Calculated properties

the reaction Ti(N(CH3)2)3Cp(g) + 2 SiHCl3(g) + 3 H2(g) → TiSi2(s) + 3 CH3NCH2(g) + 5/2 C2H4(g) + 6 HCl(g) was studied in RPBE//rev-vdW-DF2 (remark: this method missed its lab check, putting depositions too far uphill), where its electronic reaction energy equals 6.91 eV, its reaction free energy with each gas at 1 bar (200 °C) equals 2.47 eV, its reaction free energy with each gas at 1 bar (300 °C) equals 1.59 eV and its reaction free energy with each gas at 1 bar (400 °C) equals 0.72 eV.
the reaction Ni(Me-amd)2(g) + 2/3 Si3H8(g) → NiSi2(s) + 2 CH3NC(CH3)NCH2(g) + 11/3 H2(g) (Me-amd: N,N'-dimethylacetamidinate) was studied in rev-vdW-DF2 (remark: this method missed its lab check, putting depositions too far uphill), where its electronic reaction energy equals 0.30 eV, its reaction free energy with each gas at 1 bar (200 °C) equals -2.39 eV, its reaction free energy with each gas at 1 bar (300 °C) equals -2.86 eV and its reaction free energy with each gas at 1 bar (400 °C) equals -3.33 eV.
the reaction Ti(N(CH3)2)2Cl2(g) + 5/4 Al(CH3)3(g) → TiAl(s) + 1/4 Al(CH3)Cl2(g) + 2 CH3NCH2(g) + 3/2 CH3Cl(g) + 2 CH4(g) was studied in r²SCAN+rVV10//rev-vdW-DF2 (remark: this method missed its lab check, putting depositions too far uphill), where its electronic reaction energy equals 4.06 eV, its reaction free energy with each gas at 1 bar (200 °C) equals 1.99 eV, its reaction free energy with each gas at 1 bar (300 °C) equals 1.60 eV and its reaction free energy with each gas at 1 bar (400 °C) equals 1.21 eV.
the molybdenum film growth reaction Mo(CH2CHCH2)4(g) + 6 N2H4(g) → Mo(s) + 12 HCN(g) + 16 H2(g) was studied in r²SCAN+rVV10//rev-vdW-DF2 (remark: this method missed its lab check, putting depositions too far uphill), where its electronic reaction energy equals 15.89 eV, its reaction free energy with each gas at 1 bar (200 °C) equals -2.45 eV, its reaction free energy with each gas at 1 bar (300 °C) equals -5.39 eV and its reaction free energy with each gas at 1 bar (400 °C) equals -8.38 eV.
Within optB88-vdW//rev-vdW-DF2, the reaction Pt(MeCp)(CH3)3(g) + SiH3N(CH3)2(g) → PtSi(s) + cyclo[C(CH2)CHCHCHCH](g) + CH3NCH2(g) + 3/2 C2H4(g) + 4 H2(g) (remark: this method missed its lab check, putting depositions too far uphill) is found to have an electronic reaction energy of 1.61 eV, a reaction free energy with each gas at 1 bar (200 °C) of -2.39 eV, a reaction free energy with each gas at 1 bar (300 °C) of -3.07 eV and a reaction free energy with each gas at 1 bar (400 °C) of -3.76 eV.
Within optB88-vdW//rev-vdW-DF2, the reaction Ir(MeCp)(cod)(g) + 9/2 CH3CH(CH3)OH(g) → Ir(s) + 9/2 CH3C(CH3)O(g) + 7 C2H4(g) (cod: 1,5-cyclooctadiene) (remark: this method missed its lab check, putting depositions too far uphill) is found to have an electronic reaction energy of 4.54 eV, a reaction free energy with each gas at 1 bar (200 °C) of -1.59 eV, a reaction free energy with each gas at 1 bar (300 °C) of -2.71 eV and a reaction free energy with each gas at 1 bar (400 °C) of -3.83 eV.
the reaction Mo(CO)6(g) + 2/3 Si3H8(g) → MoSi2(s) + 6 CO(g) + 8/3 H2(g) was studied in rev-vdW-DF2 (remark: this method missed its lab check, putting depositions too far uphill), where its electronic reaction energy equals 3.16 eV, its reaction free energy with each gas at 1 bar (200 °C) equals -1.52 eV, its reaction free energy with each gas at 1 bar (300 °C) equals -2.40 eV and its reaction free energy with each gas at 1 bar (400 °C) equals -3.28 eV.
the reaction 1/2 [RhCl3]2(g) → Rh(s) + 3/2 Cl2(g) was studied in rev-vdW-DF2 (remark: this method missed its lab check, putting depositions too far uphill), where its electronic reaction energy equals 0.88 eV, its reaction free energy with each gas at 1 bar (200 °C) equals 0.34 eV, its reaction free energy with each gas at 1 bar (300 °C) equals 0.24 eV and its reaction free energy with each gas at 1 bar (400 °C) equals 0.14 eV.
the reaction WOCl4(g) + 7 SiHCl3(g) → WSi2(s) + 4 SiCl4(g) + SiCl3OH(g) + 6 HCl(g) was studied in RPBE//rev-vdW-DF2 (remark: this method missed its lab check, putting depositions too far uphill), where its electronic reaction energy equals 1.45 eV, its reaction free energy with each gas at 1 bar (200 °C) equals 0.00 eV, its reaction free energy with each gas at 1 bar (300 °C) equals -0.30 eV and its reaction free energy with each gas at 1 bar (400 °C) equals -0.60 eV.
the overall reaction Ru(PF3)5 (g) → Ru (s) + 5 PF3 (g) was studied in optB88-vdW//rev-vdW-DF2 (remark: this method missed its lab check, putting depositions too far uphill), where its electronic reaction energy equals 2.31 eV, its reaction free energy with each gas at 1 bar (200 °C) equals -1.15 eV, its reaction free energy with each gas at 1 bar (300 °C) equals -1.80 eV and its reaction free energy with each gas at 1 bar (400 °C) equals -2.43 eV.
the reaction 1/2 [Al(N(CH3)2)3]2(g) + RuO4(g) + 11/2 H2(g) → RuAl(s) + 3 HN(CH3)2(g) + 4 H2O(g) was studied in rev-vdW-DF2 (remark: this method missed its lab check, putting depositions too far uphill), where its electronic reaction energy equals -6.01 eV, its reaction free energy with each gas at 1 bar (200 °C) equals -5.92 eV, its reaction free energy with each gas at 1 bar (300 °C) equals -6.10 eV and its reaction free energy with each gas at 1 bar (400 °C) equals -6.25 eV.
the reaction Rh(CH2CHCH2)3(g) → Rh(s) + 21/4 C(s) + 15/4 CH4(g) was studied in optB88-vdW//rev-vdW-DF2 (remark: this method missed its lab check, putting depositions too far uphill), where its electronic reaction energy equals -5.31 eV, its reaction free energy with each gas at 1 bar (200 °C) equals -6.99 eV, its reaction free energy with each gas at 1 bar (300 °C) equals -7.31 eV and its reaction free energy with each gas at 1 bar (400 °C) equals -7.62 eV.
the reaction Ta(CH3)3Cl2(g) + 3/2 Si2H6(g) → TaSi2(s) + SiCl2(g) + 3 H2(g) + 3 CH4(g) was studied in RPBE//rev-vdW-DF2 (remark: this method missed its lab check, putting depositions too far uphill), where its electronic reaction energy equals -2.68 eV, its reaction free energy with each gas at 1 bar (200 °C) equals -4.82 eV, its reaction free energy with each gas at 1 bar (300 °C) equals -5.27 eV and its reaction free energy with each gas at 1 bar (400 °C) equals -5.71 eV.
the reaction 2 Ni(tmeda)Cl2(g) + 8 SiHCl3(g) → Ni2Si(s) + 2 tmeda(g) + 7 SiCl4(g) + 4 H2(g) (tmeda: tetramethylethylenediamine) was studied in r²SCAN+rVV10//rev-vdW-DF2 (remark: this method missed its lab check, putting depositions too far uphill), where its electronic reaction energy equals -1.93 eV, its reaction free energy with each gas at 1 bar (200 °C) equals -3.71 eV, its reaction free energy with each gas at 1 bar (300 °C) equals -4.01 eV and its reaction free energy with each gas at 1 bar (400 °C) equals -4.31 eV.
the reaction 7 AlH3(N(CH3)3)(g) + TiCl4(g) → Al3Ti(s) + 4 AlH2Cl(g) + 7 N(CH3)3(g) + 13/2 H2(g) was studied in RPBE//rev-vdW-DF2 (remark: this method missed its lab check, putting depositions too far uphill), where its electronic reaction energy equals 0.84 eV, its reaction free energy with each gas at 1 bar (200 °C) equals -5.68 eV, its reaction free energy with each gas at 1 bar (300 °C) equals -6.92 eV and its reaction free energy with each gas at 1 bar (400 °C) equals -8.15 eV.
Within optB88-vdW//rev-vdW-DF2, the reaction Ru(Me-amd)2(CO)2(g) + 2 SiH3Cl(g) → RuSi(s) + 2 CH3NCCH2(g) + SiCl2(g) + 2 HCN(g) + 2 CO(g) + 6 H2(g) (Me-amd: N,N'-dimethylacetamidinate) (remark: this method missed its lab check, putting depositions too far uphill) is found to have an electronic reaction energy of 9.00 eV, a reaction free energy with each gas at 1 bar (200 °C) of 1.14 eV, a reaction free energy with each gas at 1 bar (300 °C) of -0.24 eV and a reaction free energy with each gas at 1 bar (400 °C) of -1.63 eV.
Within rev-vdW-DF2, the reaction 4/3 CoAl(s) + [CoCl2]2(g) → 10/3 Co(s) + 2/3 [AlCl3]2(g) (remark: this method missed its lab check, putting depositions too far uphill) is found to have an electronic reaction energy of -4.67 eV, a reaction free energy with each gas at 1 bar (200 °C) of -4.15 eV, a reaction free energy with each gas at 1 bar (300 °C) of -4.04 eV and a reaction free energy with each gas at 1 bar (400 °C) of -3.94 eV.
the reaction 11 Al(C2H5)3(g) + [RuCl4]2(g) → Ru2Al3(s) + 8 Al(C2H5)2Cl(g) + 17/2 C2H4(g) + 17/2 C2H6(g) was studied in RPBE//rev-vdW-DF2 (remark: this method missed its lab check, putting depositions too far uphill), where its electronic reaction energy equals -16.39 eV, its reaction free energy with each gas at 1 bar (200 °C) equals -24.67 eV, its reaction free energy with each gas at 1 bar (300 °C) equals -26.31 eV and its reaction free energy with each gas at 1 bar (400 °C) equals -27.89 eV.
the reaction 2 Rh(C2H4)2Cp(g) + 9 AlH3(N(CH3)3)(g) → Rh2Al9(s) + 2 CpH(g) + 9 N(CH3)3(g) + 4 C2H4(g) + 25/2 H2(g) was studied in optB88-vdW//rev-vdW-DF2 (remark: this method missed its lab check, putting depositions too far uphill), where its electronic reaction energy equals -3.23 eV, its reaction free energy with each gas at 1 bar (200 °C) equals -13.75 eV, its reaction free energy with each gas at 1 bar (300 °C) equals -15.81 eV and its reaction free energy with each gas at 1 bar (400 °C) equals -17.87 eV.
the reaction 6 Al(N(CH3)2)3(g) + 1/2 [ScI3]2(g) → Al3Sc(s) + 3 AlI(g) + 18 CH3NCH2(g) + 9 H2(g) was studied in rev-vdW-DF2 (remark: this method missed its lab check, putting depositions too far uphill), where its electronic reaction energy equals 30.61 eV, its reaction free energy with each gas at 1 bar (200 °C) equals 10.37 eV, its reaction free energy with each gas at 1 bar (300 °C) equals 6.84 eV and its reaction free energy with each gas at 1 bar (400 °C) equals 3.30 eV.
Within RPBE//rev-vdW-DF2, the reaction Co(tmeda)Cl2(g) + 2 SiH3CH3(g) → CoSi2(s) + tmeda(g) + C2H4(g) + 3 H2(g) + 2 HCl(g) (tmeda: tetramethylethylenediamine) (remark: this method missed its lab check, putting depositions too far uphill) is found to have an electronic reaction energy of 1.02 eV, a reaction free energy with each gas at 1 bar (200 °C) of -1.52 eV, a reaction free energy with each gas at 1 bar (300 °C) of -1.97 eV and a reaction free energy with each gas at 1 bar (400 °C) of -2.43 eV.